## Y3RhO6 [R-3, no. 148]
r2SCAN results
avg. Bader charge (Y): 2.22 e
avg. Bader charge (Rh): 1.32 e
avg. Bader charge (O): -1.33 e

## La4Zn3Ge [P4/mmm, no. 123]
r2SCAN results
average volume of lanthanum atoms by Bader partitioning: 25.2 Å3
average volume of zinc atoms by Bader partitioning: 27.8 Å3
average volume of germanium atoms by Bader partitioning: 28.7 Å3

## TlAc(BO3)2 [C2/c, no. 15]
r2SCAN shifted to the HSE06 gap results
zero-frequency electronic refractive index: 1.91
high-frequency relative permittivity: 3.65
index of refraction at 589 nm: 1.96
birefringence in the long-wavelength limit: 0.119
589 nm birefringence: 0.141
νd: 21

## VH2P3O10 [P2_1/c, no. 14]
r2SCAN+U results
valence band effective density of states Nv at 300 K: 6e+20 per cm³
energy offset ΔE to the next same-spin valence band: 0.00 eV
energy separation between the spin-up and spin-down valence-band maxima: 2.17 eV

## Gd3WO6(BO3) [P63]
r2SCAN results
number of electrons in occupied 2p states per B atom: 1.0
occupied B 2p band centre relative to the VBM: -4.34 eV
number of electrons in occupied 2p states per O atom: 4.9
occupied O 2p band centre relative to the VBM: -2.16 eV

## Ta3SiC2 [P6_3/mmc, no. 194]
r2SCAN results
σ_abs/V for a small spherical nanoparticle in water at λ = 400–700 nm: 15 μm²/μm³
σ_abs/V for a small spherical nanoparticle in water at λ = 700–1350 nm: 4.6 μm²/μm³

## pyrite-type OsTe2
r2SCAN results
orbital-resolved DOS at EF for Os 5d (eV⁻¹ per Os atom): 0.032
orbital-resolved DOS at EF for Te 5s (eV⁻¹ per Te atom): 0.00
orbital-resolved DOS at EF for Te 5p (eV⁻¹ per Te atom): 0.006

## La3GeTe2 [C2/c, no. 15]
r2SCAN+rVV10 results
orbital-resolved DOS at EF for La 5d (eV⁻¹ per La atom): 0.53
orbital-resolved DOS at EF for La 4f (eV⁻¹ per La atom): 0.081
orbital-resolved DOS at EF for Ge 4s (eV⁻¹ per Ge atom): 0.002
orbital-resolved DOS at EF for Ge 4p (eV⁻¹ per Ge atom): 0.13
orbital-resolved DOS at EF for Te 5s (eV⁻¹ per Te atom): 0.002
orbital-resolved DOS at EF for Te 5p (eV⁻¹ per Te atom): 0.050

## CoRhTe4 [P2_1/c, no. 14]
r2SCAN results
avg. Bader charge (Co): 0.32 e
avg. Bader charge (Rh): -0.16 e
avg. Bader charge (Te): -0.04 e

## RbBaCl3 [R3c, no. 161]
r2SCAN+rVV10 results
average electron effective mass: 0.49 mₑ

## cubic Laves phase NaAu2
r2SCAN results
DOS at the Fermi level: 0.25 per eV per atom

## Ta4AuGaC2 [P-6m2, no. 187]
r2SCAN results
orbital-resolved DOS at EF for Ta 5d (eV⁻¹ per Ta atom): 0.55
orbital-resolved DOS at EF for Au 5d (eV⁻¹ per Au atom): 0.13
orbital-resolved DOS at EF for Ga 4s (eV⁻¹ per Ga atom): 0.007
orbital-resolved DOS at EF for Ga 4p (eV⁻¹ per Ga atom): 0.094
orbital-resolved DOS at EF for C 2p (eV⁻¹ per C atom): 0.046